When RbHgF$_{2}$ [#2] is calculated with HSEsol, the net magnetization is 0.0 μB per atom.

When MnFeB [#63] is calculated with DFT (r2SCAN), the net magnetization is 0.0 μB per atom.

When CrNbN [P4/nmm] (double counting: following, bands: pbesol, kelvin: 600) is calculated with PBEsol+DMFT at 600 K, the minimum of the magnetic-ion character at the VBM and at the CBM (DMFT, 0 if gapless or if the gap is set by a wide band) is 0.00 %.

We ran DFT (r2SCAN) on Al$_{2}$O$_{3}$ [#10] and found that its bulk modulus K is 102 GPa. When Al2O3 (phase not stated) is measured, the bulk modulus is 254 GPa (298 K, adiabatic).